Simulation summary

formula	symmetry	system	functional	remark	result	observed
Co₇GaNi₈	No. 25	-	r²SCAN	-	largest atomic moment 2.04 μB; magnetisation 1.20 T; size of the spin polarisation at Fermi level 60 %; lead of parallel spins over the best other order 6 meV per magnetic atom	-
ordered InAs₀.₂₅P₀.₇₅(111) slab	No. 38	-	r2SCAN+rVV10	-	surface energy 0.95 J/m²	-
Hg₃MoO₆	No. 148	-	r²SCAN	-	volume 14.2 Å³ per atom	-
Ge₂O₆Sn(101̄1) slab	No. 162	-	r²SCAN	-	ionization energy 7.69 eV	-
ordered Rb₀.₅K₀.₅BaTiNbO₆	No. 6	-	r²SCAN	-	largest coupling of a shear thickness vibration 92.9 %	-
Bi₄Te	No. 164	-	GGA-PBEsol	-	shear modulus 26 GPa; Young's modulus 67 GPa	-
GeTa₃	No. 86	-	GGA-PBEsol	-	volume 17.0 Å³ per atom	-
Ta₃Ti	No. 160	-	GGA-PBEsol	-	magnetic moment 0.00 μB per atom	-
AlMoO₄	No. 12	-	r2SCAN with independent particles and G0W0's gap, where absorption reaches 1 per μm	by direct transitions alone, 0.18 eV above the indirect gap	photon energy at which absorption reaches 1 per μm 2.48 eV	-
Ga₃La₂Mg₁₄	No. 166	-	r²SCAN	-	density 3.18 g/cm³; energy above competing phases 39 meV/atom; cohesive energy 2.31 eV/atom; states at Fermi level 0.32 per eV per atom	-
CuKO₂	No. 63	temperature: 300	r2SCAN+U	-	lattice thermal conductivity along c at 300 K by the Boltzmann equation in r2SCAN+U 13.20 W/(m K)	-
NaGa3Se5	P21/c	-	an independent-particle absorption spectrum (r2SCAN+rVV10, shifted to HSE06's gap)	-	long-wave birefringence by independent particles 0.094; spread of the onset of absorption between polarisations 0.33 eV; long-wave refractive index by independent particles 2.33; electronic permittivity by independent particles 5.43; theoretical height of the onset of absorption above the band gap 0.56 eV	-
B2OS2	P-3m1	-	r2SCAN+D4	-	density 2.61 g/cm³; energy above competing phases 31 meV/atom	-
Ba₂O₅Sc₂	No. 55	-	r2SCAN, of the electrons alone, at long wavelengths	-	birefringence 0.023; refractive index 2.025	-
AlNiSi	No. 64	-	r²SCAN	-	shear modulus 80 GPa; Young's modulus 197 GPa	-
C₂HfN₄	No. 58	-	r2SCAN+rVV10	-	strength per volume of all the infrared lines between 1800 and 2500 cm⁻¹ 121.82 km/mol per Å³	-
BiF₃H₈N₂PbTe₂	No. 160	-	HSE06 with spin-orbit coupling	-	share of the conduction edge's spins on one axis in HSE06 50 %; spin splitting at the conduction edge in HSE06 177 meV; band gap with spin-orbit coupling in HSE06 0.69 eV; spin splitting at the valence edge in HSE06 173 meV; linear coefficient of the conduction edge's spin splitting in HSE06 2.12 eV Å; overall share of the conduction edge's spins on one axis in HSE06 50 %	-
BHO₂	No. 1	-	r²SCAN	without LO-TO splitting	highest zone-center phonon 3355 cm⁻¹	-
O₄SnZr	No. 13	temperature: 300	Boltzmann equation in r2SCAN	-	mean lattice thermal conductivity in r2SCAN at 300 K 12.8 W/(m K); lattice thermal conductivity in its worst direction at 300 K by the Boltzmann equation in r2SCAN 10.25 W/(m K); ratio of the best direction's lattice thermal conductivity to the worst's at 300 K by the Boltzmann equation in r2SCAN 1.40; mean width of the phonons, as a share of their frequency, at 300 K by the Boltzmann equation in r2SCAN 1.33 %; share of the lattice thermal conductivity that is tunnelling between modes at 300 K by the Boltzmann equation in r2SCAN 2.94 %	-
ordered Cd₀.₇₅Zn₀.₂₅Se	No. 215	-	AMSET without the carriers' screening of phonons (r2SCAN's bands fitted to HSE06's, with spin-orbit coupling)	-	share of polar phonons in the pure crystal's scattering of electrons at 600 K 96 %; ratio of the best axis's peak power factor with electrons at 600 K by AMSET to the worst axis's at that doping 1.0; peak power factor with electrons at 600 K by AMSET along the best axis 3.9 μW/(cm K²); conductivity with 10¹⁹ electrons per cm³ at 600 K by AMSET 192 S/cm; mobility with 10¹⁹ electrons per cm³ at 600 K by AMSET 120 cm²/(V s)	-
akimotoite (MgSiO3)	R-3	-	Boltzmann equation in r2SCAN	-	share of the lattice thermal conductivity that is tunnelling between modes at 300 K by the Boltzmann equation in r2SCAN 1.85 %; ratio of the best direction's lattice thermal conductivity to the worst's at 300 K by the Boltzmann equation in r2SCAN 1.39; lattice thermal conductivity in its worst direction at 300 K by the Boltzmann equation in r2SCAN 20.16 W/(m K); mean width of the phonons, as a share of their frequency, at 300 K by the Boltzmann equation in r2SCAN 0.87 %; mean lattice thermal conductivity at 300 K by the Boltzmann equation in r2SCAN 25.47 W/(m K); mean lattice thermal conductivity in r2SCAN at 300 K in grains of 20 nm 9.2 W/(m K)	MgSiO3 (enstatite, Pbca): thermal conductivity = 4.34 W/(m K) (293 K)
Li2Cd3GeTe3Se2S	P1	bands: hse06, direction: fastest, kelvin: 300, field: 100, length: 50, deformation: 0.5	ensemble Monte Carlo (on r2SCAN's valleys corrected by HSE06, with an input set by hand)	with an input chosen by hand	mean velocity of electrons over their first 50 nm at 100 kV/cm 1.46 10⁷ cm/s; electron mobility along the field by Monte Carlo 210 cm²/(V s)	-
TaSiN3	C2/m	-	DD-RSH-CAM with spin-orbit coupling	-	theoretical band gap 1.58 eV	-
Al₃Mg₄O	No. 166	-	r²SCAN	-	volume 16.5 Å³ per atom	-
GeO₄Ti(100) slab	No. 119	-	r²SCAN	-	ionization energy 7.55 eV	-
CsLaNi₈P₈Sr₂	No. 99	-	r²SCAN	-	bulk modulus 75 GPa	-
ordered KIn₀.₅Ga₀.₅Sn₂	No. 19	-	strained cells' stresses (r2SCAN+rVV10)	-	longitudinal modulus, as AMSET was given it 76 GPa	-
Br₈Mo₆O₃	No. 221	-	r²SCAN	-	shear modulus 9 GPa; Young's modulus 26 GPa	-
K4CdGa12Sb6P4	I-43m	-	r²SCAN	-	density 4.89 g/cm³; energy above competing phases 27 meV/atom; cohesive energy 2.88 eV/atom	-
AlO₂Pt	No. 166	-	r²SCAN	-	mean ε2 of the transitions between bands from 800 to 2500 nm 7.4; mean absorption of a small sphere in water from 700 to 1350 nm 6.1 μm² per μm³; mean absorption of a small sphere in water from 400 to 700 nm 21.6 μm² per μm³	-
ordered AgMg₂.₅Cd₁.₅I₉(011̄1) slab	No. 150	-	r2SCAN+rVV10	-	surface energy 0.21 J/m²	-
Sc2TlC	P63/mmc	-	GGA-PBEsol	-	theoretical band gap 0.00 eV	-